{"compound": "gaseous SiH3Cl", "system": "name: chlorosilane", "method": "binary-encounter-Bethe (BEB) theory on Hartree-Fock orbitals with an ωB97M-V threshold", "remark": "not checked against measurements", "total ionization cross section at an incident electron energy of 100 eV [Å²]": 7.04, "total ionization cross section at an incident electron energy of 200 eV [Å²]": 5.31, "total ionization cross section at an incident electron energy of 500 eV [Å²]": 2.99, "total ionization cross section at an incident electron energy of 1000 eV [Å²]": 1.78}
{"compound": "gaseous S(NMe2)", "system": "name: (dimethylamido)sulfur", "method": "ωB97M-V//ωB97X-D3(BJ)", "remark": "not checked against measurements", "adiabatic ionisation energy [eV]": 7.71}
{"compound": "the gas-phase reaction GaEtCl2 → GaHCl2 + C2H4", "method": "r2SCAN-D4//PBE0-D3(BJ)", "remark": "not checked against measurements", "298 K reaction enthalpy [kJ mol⁻¹]": 131.8}
{"compound": "InGaZnO₄ (IGZO)", "space_group": "P2/m, #10", "system": "V_O–Sn_Ga, cation-ordered structure, O site coordinated by 2 Ga + 2 Zn (mean distance 1.99 Å), total magnetic moment 1 μB for q = +2 and 0 μB for q = +1", "method": "HISS", "remark": "one charge is never the lowest (negative U); the pair isn't bound at some charges; this method missed its lab check", "(+2/+1) level relative to the valence band maximum [eV]": 1.63, "(+2/+1) level's depth below the conduction band minimum [eV]": 2.42}
{"compound": "monoclinic hafnium oxide", "system": "Hᵢ–Fᵢ, C1 geometry, q = 0", "method": "HSE06 at r2SCAN's lattice", "d(H–O) at the defect [Å]": 0.966, "d(H···O) from the defect H to the closest acceptor it faces [Å]": 1.839, "length of the shortest F–Hf bond at the defect center [Å]": 2.093}
{"compound": "gaseous WF", "method": "ωB97M-V//PBE0-D3(BJ)", "ground-state multiplicity": 6}
{"compound": "silicon (100)-(2×1) surface with one OH group and one hydrogen atom per dimer and the groups lined up on one side of the row", "system": "band of the antisymmetric C-H stretch of CH3 bonded to N (the lower in wavenumber of 2 such; 4 modes per cell) at the reacting site after the step O-H* + Hf(NEtMe)4 → O-Hf(NEtMe)3* + HNEtMe, simulation cell of 1.2 nm²", "method": "DFT (PBEsol)", "remark": "not checked against measurements; the product may have lower forms", "I_IR per cell (E ⊥ surface) [km/mol]": 15}
{"compound": "amorphous Al₂O₃ surface bearing 7.2 OH groups per nm²", "system": "reaction O-H* + Ta(NMe2)5 → O-Ta(NMe2)4* + HNMe2 (Ta(NMe2)5 = pentakis(dimethylamido)tantalum), supercell area of 1.11 nm²", "method": "r2SCAN+rVV10", "remark": "one patch of a glass that a learned potential made; other bonds change too; the slab has a lower form", "d_TS(H–N) of the bond formed in the reaction [Å]": 1.50, "d_TS(Ta–O) of the bond formed in the reaction [Å]": 2.15, "O–H separation at the saddle point for the bond that breaks [Å]": 1.09, "Ta–N separation at the saddle point for the bond that breaks [Å]": 2.25, "lower limit of the transition-state imaginary frequency [cm-1]": 422, "ZPE(TS) − ZPE(separated reactants) [eV]": -0.03}
{"compound": "anatase titanium dioxide", "space_group": "I4₁/amd, #141", "system": "Si_O defect", "method": "r2SCAN with HSE06 band edges", "remark": "a further charge may be stable", "lower limit of the stable charge states [e]": 0.00}
{"compound": "gaseous MoEtCl3⁻", "system": "quartet, anion of: trichloro(ethyl)molybdenum", "method": "ωB97X-D3(BJ)", "Hirshfeld N_α − N_β for each Cl atom": 0.13}
{"compound": "gaseous Ru(cyclo[CH2CHCHCHCHCH])(C6H6)", "method": "ωB97M-V//ωB97X-D3(BJ)", "spin multiplicity of the ground state": 2}
{"compound": "InPdLi₂", "space_group": "F-43m, #216", "system": "structure optimized with r2SCAN", "method": "PBEsol + Boltzmann transport with a constant mean free path", "remark": "not checked against measurements", "Δρ_⊥/ρ_0 (orbital, averaged over three axes, Bλ = 100 T·nm) [%]": 0.41, "Δρ_⊥/ρ_0 (orbital, averaged over three axes, Bλ = 1000 T·nm) [%]": 18, "orbital Δρ/ρ (B ∥ I, three-axis average, Bℓ = 100 T nm) [%]": 0.17, "orbital Δρ/ρ (B ∥ I, three-axis average, Bℓ = 1000 T nm) [%]": 6.2}
{"compound": "wurtzite beryllium oxide", "system": "Hᵢ defect, charge +1, atom: Be with 4 O at 1.59 to 1.72 Å and 3 Be at 2.16 Å, 1.8 Å from the defect", "method": "PBEsol ΔSCF on r2SCAN geometries", "remark": "such values missed their lab check, which had only other elements", "ΔBE(Be 1s) vs. defect-free bulk [eV]": 1.10}
{"compound": "C-substituted perovskite SrTiO₃ (1 C on Ti sites per 4 formula units)", "system": "stress-free, space group P1, pseudocubic axes a ≤ b ≤ c, single domain at 0 K and fixed strain", "method": "DFT-LDA", "remark": "the same calculation in r2SCAN+rVV10 missed its lab check; the cell is polar, so this may be a frozen ferroelectric's response; omits the quantum motion that keeps real SrTiO3 non-polar", "dielectric constant along c between fields of ±1 MV/cm": 55.4, "induced polarization at 1 MV/cm in the stiffer direction along the c axis [μC/cm2]": 4.62, "stored energy density at 1 MV/cm along c (stiffer field polarity) [J/cm³]": 2.23, "field-induced polarization at 1 MV/cm along c (softer field polarity) [μC/cm2]": 5.01, "capacitive energy density at a c-axis field of 1 MV/cm (dielectrically softer polarity) [J/cm³]": 2.47}
{"compound": "amorphous In-Ga-Zn oxide (In:Ga:Zn = 1:1:4)", "system": "Zn atom (bonded to 4 O; 2.65 Å from the defect) at interstitial H (charge +1; as a hydroxyl; nearest metals In at 2.5 Å, Zn at 2.5 Å, Zn at 2.5 Å, Zn at 2.7 Å and In at 2.8 Å)", "method": "r2SCAN meta-GGA", "remark": "such values missed their lab check; a learned potential made the glass; includes a lasting rearrangement of the glass", "⁶⁷Zn NMR quadrupolar coupling parameter C_Q [MHz]": 22.3, "electric field gradient asymmetry parameter": 0.69}
{"compound": "the gas-phase dissociative electron attachment e⁻ + SiHBr3 → SiHBr2 + Br⁻", "method": "PBE0-D3(BJ)//ωB97X-D3(BJ)", "remark": "not checked against measurements", "thermochemical threshold at 0 K [eV]": 0.54}
{"compound": "isolated system of one neutral boron atom and one neutral iridium atom", "system": "most stable electronic state found within the spin-unrestricted approach", "method": "scalar-relativistic r2SCAN", "expectation value of S² at a separation of 0.5 Å": 0.00, "expectation value of S² at a separation of 0.6 Å": 0.00, "expectation value of S² at a separation of 0.7 Å": 0.00, "expectation value of S² at a separation of 0.8 Å": 2.00, "expectation value of S² at a separation of 0.9 Å": 0.34, "expectation value of S² at a separation of 1 Å": 0.00}
{"compound": "F-decorated O vacancy near the interface of amorphous HfO₂ on amorphous InGaZn₄O₇", "system": "z = 5.4 Å into amorphous HfO₂, with z = 0 at interface 1", "method": "HISS", "remark": "one site in one model; not checked against measurements", "E_b(F) at constant q = +1 (vs. free F atom, E_b > 0 means bound) [eV]": 7.33}
{"compound": "amorphous SiBCN containing 8 atomic percent hydrogen (modeled as Si₂₈B₂₄N₅₄C₈H₁₀)", "system": "one CO molecule, lowest-energy site in one cell, centered 2.75 Å from the nearest atom of the pristine glass, shortest contact C–Si 2.05 Å", "method": "r2SCAN on r2SCAN+rVV10 geometries", "remark": "not checked against measurements; the glass is a bond-switching model; bonds of the glass change; for the intact gas, which may also react with the glass; counted from a lower form of the glass", "solution energy E_sol (gas-phase reference, negative = bound) [eV]": -0.37}
{"compound": "SnH(OH)₂ + OH dissociation channel of the isolated SnH(OH)₃ molecule", "method": "r2SCAN-D4//ωB97X-D3(BJ)", "remark": "not checked against measurements", "bond strength (BDE, 0 K) [eV]": 3.71}
{"compound": "reaction 3 Rh(CH2CHCH2)3(g) + 8 SiH3Cl(g) → Rh3Si4(s) + 9 CH3CHCH2(g) + 4 SiCl2(g) + 15/2 H2(g)", "method": "r2SCAN+rVV10//rev-vdW-DF2", "remark": "this method missed its lab check, putting depositions too far uphill", "reaction energy from total electronic energies [eV]": -5.18, "Δ_rG at 200 °C, p_i = 1 bar for every gas [eV]": -11.97, "Δ_rG at 300 °C, p_i = 1 bar for every gas [eV]": -13.39, "Δ_rG at 400 °C, p_i = 1 bar for every gas [eV]": -14.80}
{"compound": "InIrLi₂", "space_group": "F-43m, #216", "method": "DFT (PBEsol)", "remark": "not checked against measurements", "squared Drude plasma energy [eV²]": 36.8}
{"compound": "(110) face of bare tungsten", "system": "ordered monolayer of the alcohol C12H26O (R-OH → RO* + ½ H2, R = dodecyl), 4.04 molecules/nm², 2 per cell", "method": "rev-vdW-DF2", "remark": "this kind of calculation missed its lab check; such changes were mostly too negative", "overlayer-induced change in work function ΔW [eV]": -2.31}
{"compound": "a-Si₃N₄ with F and NH after structural rearrangement", "system": "one impact of a neutral 50 eV Ar atom, incident along the normal, on a line that passes 1.77 Å from H 0.7 Å above the top and 1.30 Å from N at the top, slab at 0 K, depths below the host's highest atom, negative above it", "method": "r2SCAN molecular dynamics", "remark": "the total energy wasn't well conserved; one trajectory, not a mean; a learned potential made the glass", "slab kinetic energy at 0.8 fs [eV]": 0.00, "slab kinetic energy at 5 fs [eV]": 0.00, "slab kinetic energy at 9.2 fs [eV]": 0.03, "slab kinetic energy at 13.5 fs [eV]": 0.59, "slab kinetic energy at 18.2 fs [eV]": 3.70, "slab kinetic energy at 23.7 fs [eV]": 10.44}